We ran r²SCAN+rVV10 on the band of the skeletal bend at N bonded to two C, Ru and Ti (mixed with the Ti-N stretch of N bonded to two C, Ru and Ti; the higher in wavenumber of 2 such; one mode per cell) at the reacting site after the step Ti(NMe2)4 → Ti(NMe2)3* + NMe2* on Ru(0001) with hcp-site O at one-quarter-monolayer coverage in a (2×2) arrangement (1.0 nm² cell) (remark: such values missed their lab check in r2SCAN+rVV10; the product may have lower forms) and found that its harmonic wavenumber is 506 cm-1 and its harmonic wavenumber with D in place of H is 457 cm-1.

We ran r²SCAN on r²SCAN+rVV10 geometries on an F atom (bonded to C, and to Si of the surface) of intact adsorbed hexafluorobutadiene on clean (0001) surface of β-Si$_3$N$_4$ (coverage 0.67 per nm²) (remark: the surface is metastable, as it has a lower form; at best metastable, as a reacted form is lower; less sure, as electrons probably drifted into a level that the hole pulls down) and found that its Bader charge of F (with the core hole, counting its charge) is -0.03 e and its adsorbate's gain of Bader electrons with the core hole (which overstates the charge transfer) is 0.27.

When an F atom (bonded to W, and to Hf of the surface) of intact adsorbed WF6 on HfO$_2$($\bar{1}$11) (monoclinic, fluorinated, F coverage 18.3 nm⁻²) (coverage 0.76 per nm²) is calculated with HSE06 ΔSCF on r²SCAN+rVV10 geometries (remark: not checked against measurements; the surface is metastable, as it has a lower form; a bond of the surface opens), the core-level F 1s binding-energy shift (relative to F bonded to W in gaseous WF6) is 0.03 eV.

When the Fe–Sn complex (FeGa–SnGa) in wurtzite GaN (charge +1, spin 5/2, about Cs symmetry, nucleus: Ga with 4 N at 1.95 Å, 3.18 Å from the atom with the most spin) is calculated with HSE, the quadrupole coupling eQVzz/h of ⁶⁹Ga is 2.02 MHz, the field-gradient asymmetry η is 0.02, the net spin on the atom (in its Voronoi cell) is 0.009 electrons, the net s spin on the atom (in its PAW sphere) is 0.001 electrons, the net p spin on the atom (in its PAW sphere) is 0.006 electrons and the net d spin on the atom (in its PAW sphere) is 0.004 electrons.

When interstitial Rh in amorphous Ta$_2$O$_5$ (charge -1, Fermi level at mid-gap, mean over cells' lowest sites) is calculated with PBEsol on r²SCAN geometries (remark: not checked against measurements; a learned potential made the glass), the solution energy (against bulk Rh) is 3.08 eV and the solution energy (against a free Rh atom) is -3.59 eV.

When a Si dangling bond (backed by three C) with Al in place of the Si near the interface of SiO2 on the polar faces of 4H-SiC (0.8 Å into the 4H-SiC from interface 1, the Si face, (0001), of 4H-SiC against SiO2) is calculated with r²SCAN (remark: one site in one model; shallow levels aren't counted), the stable charge across the gap of 4H-SiC is 0.00 e.

When the Nb–Sc complex (NbZr–ScZr) in monoclinic ZrO$_2$ (space group P2$_1$/c) (charge -1, spin 1/2, about C1 symmetry, nucleus: O with 3 Zr at 2.16 to 2.27 Å and 1 Nb at 2.17 Å, 2.17 Å from the atom with the most spin) is calculated with HSE, the isotropic ¹⁷O hyperfine coupling a is 1.60 MHz, the axial ¹⁷O hyperfine coupling b (A∥ = a + 2b) is -3.78 MHz, the quadrupole coupling eQVzz/h of ¹⁷O is -1.13 MHz, the field-gradient asymmetry η is 0.14, the net spin on the atom (in its Voronoi cell) is 0.034 electrons and the net p spin on the atom (in its PAW sphere) is 0.008 electrons.

When a Ga atom (bonded to 5 O; 3.90 Å from the defect) at an O vacancy with one H 2.2 Å away (charge -1; as H on metal; the missing O was bonded to 3 Ga; the metals nearest to the vacant site are Ga at 1.5 Å, Ga at 1.6 Å, Ga at 2.2 Å, In at 3.2 Å and Ga at 3.4 Å) in amorphous InGaO_x (In/Ga = 1/5) is calculated with LAK on r²SCAN geometries (remark: such values missed their lab check; a learned potential made the glass; metals trap two of the electrons, and in HSE06 such forms are almost never as stable as charge +1), the quadrupole coupling C_Q of ⁷¹Ga is -16.7 MHz.